Computed values

LAK predicts that a Te substitutional on P (TeP) in LaRu2P2 (No. 139) (1 out of 10) has a N(E) within ~0.4 eV of EF of 0.447 states/eV per atom.
DFT-PBEsol gives WMoPt2 (Pmm2) a N(E) within ~0.4 eV of EF of 0.648 states/eV per atom.
DFT-PBE predicts that a Li substitutional on Pt (LiPt) in PtTe (No. 166) (1 out of 14) has a N(E) within ~0.4 eV of EF of 0.487 states/eV per atom.
DFT-r2SCAN gives Co substituting for Ni (site 2 of 3) in Ni3PtSi4 (Pm) (1 in 12) a N(E) within ~0.4 eV of EF of 0.268 states/eV per atom.
DFT-PBE gives Ta substituting for Ti in TiPtSe4 (P-3m1) (1 in 4) a N(E) within ~0.4 eV of EF of 0.340 states/eV per atom.
DFT-r2SCAN gives Pt substituting for Os in A15 Mo3Os (Pm-3n) (1 in 8) a N(E) within ~0.4 eV of EF of 0.940 states/eV per atom.
DFT-PBE gives a neutral missing Ta atom (VTa) in BaTaS3 (No. 194) (30-atom host supercell) (remark: doubtful) a N(E) within ~0.4 eV of EF of 0.105 states/eV per atom.
DFT-PBE predicts that an As substitutional on P (AsP) (9-fold site) in MgRh6P4 (No. 187) (1 out of 12) has a N(E) within ~0.4 eV of EF of 0.446 states/eV per atom.
DFT-PBEsol predicts that C substituting for N in WN (P63mc) (1 in 18) has a N(E) within ~0.4 eV of EF of 0.644 states/eV per atom.
GFN1-xTB (tight binding) gives NbW3S2Se6 (No. 156) a N(E) within ~0.4 eV of EF of 0.363 states/eV per atom.
DFT-r2SCAN gives ordered Sn0.375Si0.125Ge0.5 (No. 156) a N(E) within ~0.4 eV of EF of 0.061 states/eV per atom.
DFT-PBEsol predicts that a neutral H interstitial (H(i)) in BC2As (No. 25) (biaxially strained by +1% in the (100) plane, cell of 32 atoms) (remark: doubtful) has a N(E) within ~0.4 eV of EF of 0.098 states/eV per atom.
DFT-PBE gives HfTa4C5 (No. 12) a N(E) within ~0.4 eV of EF of 0.282 states/eV per atom.
WC predicts that a Mo substitutional on Ti (MoTi) in Ti2HfCN2 (No. 164) (1 out of 8) has a N(E) within ~0.4 eV of EF of 0.299 states/eV per atom.
r²SCAN+D3(BJ) gives a neutral missing Hf atom (VHf) (next to 1 C and 1 N) in Hf6Al2CN (No. 12) (30-atom host supercell) a N(E) within ~0.4 eV of EF of 0.533 states/eV per atom.
DFT-r2SCAN predicts that a Na substitutional on Ca (NaCa) in CaScPt4 (No. 216) (1 out of 4) has a N(E) within ~0.4 eV of EF of 0.617 states/eV per atom.
DFT-PBE gives N substituting for S (next to 3 Hf) in HfNbS4 (P-3m1) (25% N) a N(E) within ~0.4 eV of EF of 0.578 states/eV per atom.
vdW-DF-cx predicts that a neutral missing Se atom (VSe) (site 5 of 6) in TiMoSSe3 (No. 156) (36-atom host supercell) has a N(E) within ~0.4 eV of EF of 0.344 states/eV per atom.
DFT-PBEsol gives SnSi2Ge3 (P3m1) a N(E) within ~0.4 eV of EF of 0.089 states/eV per atom.
DFT-PBE predicts that a Sc substitutional on Ca (ScCa) (next to 1 Bi, 8 Ca and 4 In) in Ca4InBi (No. 99) (1 out of 16) (remark: doubtful) has a N(E) within ~0.4 eV of EF of 0.780 states/eV per atom.
DFT-r2SCAN predicts that a neutral N vacancy (next to 4 Hf and 2 Zr) in Hf3ZrN4 (Pm-3m) (32-atom cell) has a N(E) within ~0.4 eV of EF of 0.307 states/eV per atom.
DFT-r2SCAN gives Mo substituting for Nb (site 2 of 3) in TaNbC2 (P1) (1 in 6) a N(E) within ~0.4 eV of EF of 0.319 states/eV per atom.
rSCAN predicts that an O substitutional on C (OC) in TiMoC (No. 156) (25% O-doped) has a N(E) within ~0.4 eV of EF of 0.441 states/eV per atom.
rVV10 predicts that W2Ta2S3Te4Se (P3m1) has a N(E) within ~0.4 eV of EF of 0.503 states/eV per atom and an alloy formation enthalpy from the P3m1 parent compounds W2Ta2S3Se5 and W2Ta2S3Te5 of 12.09 meV/atom.